{"formula": "rhombohedral ordered AlAs0.5Sb0.5", "sg": "R3m, No. 160", "case": "+3% axial strain in the [11-20] direction", "xc": "DFT (PBE)", "calculated smallest direct gap [eV]": 0.169}
{"formula": "TiZr2S4Se2", "case": "isolated sheet", "xc": "HSE06 hybrid DFT", "calculated band gap Eg [eV]": 1.2}
{"formula": "high quartz (silica)", "case": "ε_biax = -2.4% in the (0001) plane", "xc": "DFT (PBEsol)", "cell parameter a [Å]": 4.958, "cell parameter along the c axis [Å]": 5.714, "ρ [g/cc]": 2.461, "mean nearest-neighbour distance [Å]": 1.610, "d_min(O–first shell) [Å]": 1.610, "maximum first-shell bond length around oxygen [Å]": 1.610, "experimental value": "unstrained SiO2 (β-quartz, P6222): a = 5, c = 5.5 Å, density = 2.53 g/cm³ (high-temperature phase)"}
{"formula": "tetragonal Ti2Ag", "sg": "I4/mmm, No. 139", "case": "-1.5% axial strain in the [110] direction", "xc": "EAM (force field)", "energy relative to the unstrained structure [meV per atom]": 0.469, "tension-positive uniaxial stress [GPa]": -0.492}
{"formula": "GST124", "case": "isolated sheet", "xc": "DFT (PBE)", "remark": "doubtful", "conduction band minimum below the vacuum level [eV]": 4.2}
{"formula": "cubic Sr2AlBiO6", "sg": "Fm-3m, No. 225", "xc": "r²SCAN+D3(BJ)", "electron band mass [m_0]": 0.22}
{"formula": "tetragonal TiAg", "sg": "P4/nmm, No. 129", "case": "lattice parameters set to TiCu values", "xc": "SevenNet-l3i5 (machine-learned potential)", "lowest zone-center optical phonon frequency (negative if imaginary) [cm-1]": 145.1}
{"formula": "tetragonal LaCuHf2O6", "sg": "P4/mmm, No. 123", "xc": "DFT (PBE)", "E_f [eV atom⁻¹]": -2.8}
{"formula": "hexagonal Hg3Li", "sg": "P63/mmc, No. 194", "xc": "DFT (PBE)", "volume per atom [Å^3/atom]": 22}
{"formula": "TlGaSSe", "case": "isolated sheet", "xc": "HSE06@PBE", "calculated smallest direct gap [eV]": 2.264}
{"formula": "In3Al3PAs5", "sg": "Cm", "xc": "DFT (PBEsol)", "electron band mass [m_0]": 0.06}
{"formula": "orthorhombic Ti2Nb2CN3", "sg": "Pmmm, No. 47", "case": "ε_biax = -1% in the (100) plane", "xc": "PET-OMAD-S (machine-learned potential)", "energy relative to the unstrained structure [meV per atom]": 3.290, "mean in-plane stress σ∥ (positive = tensile) [GPa]": -5.317}
{"formula": "Sc2Se2Te", "case": "isolated sheet, biaxial strain ε∥ = +1.2%", "xc": "HSEsol", "calculated band gap Eg [eV]": 1.8}
{"formula": "trigonal Mg2ZnO3", "sg": "P-3m1, No. 164", "xc": "DFT (PBEsol)", "remark": "without LO-TO splitting", "maximum zone-center phonon frequency (no LO-TO splitting) [cm-1]": 615}
{"formula": "monoclinic ordered BaAl2As0.5P1.5", "sg": "P21, No. 4", "case": "-1.5% axial strain in the [100] direction", "xc": "DFT (PBE)", "remark": "doubtful: the k-points may have missed a band edge, or a crossing of bands", "electron band mass [m_0]": 0.63}
{"formula": "orthorhombic ordered Si0.5Ge0.5", "sg": "Imm2, No. 44", "case": "ε_biax = -1.5% in the (100) plane", "xc": "HSE06@PBE", "calculated band gap Eg [eV]": 0.9, "experimental value": "Si0.5Ge0.5 (alloy, amorphous): optical gap = 1.43 eV (film, hydrogenated a-Si,Ge:H, about 50 at.% Ge, magnetron sputtered, Tauc plot)"}